Calculated properties

In-Ga-Zn oxide (amorphous, 3:2:1 metal atomic ratio), In atom (bonded to 5 O; 3.12 Å from the defect) at interstitial H (charge +1; as a hydroxyl; nearest metals Zn at 2.4 Å, Ga at 2.5 Å, Zn at 2.5 Å, In at 2.9 Å and In at 3.1 Å) | DFT (r2SCAN) (remark: such values missed their lab check, which had only other elements; a learned potential made the glass) | ¹¹⁵In NQCC (C_Q) 147 MHz | ηQ 0.30
α-AlF3(11-20), reaction Al* + 3 F* + 2 PMe3(g) → Al vacancy + AlF3(PMe3)2(g) at a top Al atom (originally bonded to 5 F), 1.39 nm² cell | ωB97M-V//r2SCAN+rVV10 (remark: not checked against measurements) | ΔE_rxn per atom removed (overall reaction) 1.94 eV
tetragonal rutile SnO2, Sn-site Ni (NiSn), total magnetic moment 3 μB for q = -1 and 2 μB for q = -2 | HSE06 + one-dimensional multiphonon theory (remark: the spin is unsure; other routes probably dominate; such values missed their lab check badly, and real capture can be far faster) | σp (direct multiphonon, 150 K, q = -2) 3e-18 cm² | σp (direct multiphonon, 450 K, q = -2) 8.1e-18 cm² | hole capture coefficient Cp at 300 K by direct multiphonon capture, initial charge state -2 3.5e-11 cm³/s | local Arrhenius activation energy of the cross-section for capturing a hole at charge -2, near 300 K 0.04 eV
4H-SiC, C-site O paired with Si-site Be (OC–BeSi), 4H polytype, charge 0, on the C site with 4 Si at 1.88 to 1.90 Å and the Si site with 4 C at 1.88 to 1.89 Å, atom: Si with 3 C at 1.85 to 1.86 Å and 1 O at 1.86 Å, 1.9 Å from the defect | r2SCAN ΔSCF (remark: such values missed their lab check; the frozen core may make Si's shifts 10 to 20% too large) | Si 2p core-level shift relative to the same site in the perfect crystal 1.13 eV | Si 2p binding energy minus its site-averaged value in the defect-free lattice 1.12 eV | Si 2p BE shift due to initial-state effects, relative to the same lattice site in the pristine bulk 1.03 eV | final-state relaxation contribution to the Si 2p BE shift from the perfect-lattice value at the same site 0.10 eV
first TS of Sc-O cleavage (Sc2O3 cluster model Sc(OH)2(H2O)-OSc(OH)2(H2O), etchant HF with H3O⁺, aqueous), 3 further explicit waters, etchant at 1 mol/L, its parts already together, a path on which the metal first binds the new group; at this point: Sc-F forms | B3LYP-D4/C-PCM | abs(ν_imag) 92 cm-1 | angle between the forming bond and the leaving-group bond 86 deg
fluorinated wurtzite ZnO(0001), with 5.6 bridging F per nm², etch step *ZnF + HF(g) → *ZnF-F + H (on 1 O), where F is shared with Zn and Zn (HF splitting its H-F bond), at a site with one Zn that starts bonded to O at 1.93, O at 1.93, O at 1.94 and F at 2.07 Å, 1.08 nm² cell | r2SCAN+rVV10 (remark: not checked against measurements; a barrierless path may exist; the polar slab has an unscreened field) | intrinsic activation barrier (referenced to the adsorbed reactants) 1.16 eV | transition-state energy minus the sum of the isolated reactant energies 0.14 eV | back-reaction barrier 0.52 eV
amorphous oxide of In and Ga in the atomic ratio 1:1, O atom (bonded to 3 In and 1 Ga; 3.58 Å from the defect) at interstitial H (charge -1; as H on metal; nearest metals Ga at 1.5 Å, In at 2.0 Å, In at 2.8 Å, Ga at 3.1 Å and In at 3.5 Å) | LAK on r2SCAN geometries (remark: such values missed their lab check; a learned potential made the glass; usually not the lowest form at this charge) | ¹⁷O quadrupolar coupling constant C_Q 1.75 MHz
HfO2:N in the monoclinic P21/c phase, N on 3.12% of the anion sublattice, compensating V_O on 1.56% of sites, lattice-matched to the (111) plane of the polar phase at -2% biaxial strain, in its own lowest-energy orientation, Hf32O61N2 supercell | r2SCAN+rVV10 (remark: the monoclinic phase is strongly distorted) | average biaxial film stress σf (compressive negative) -3.5 GPa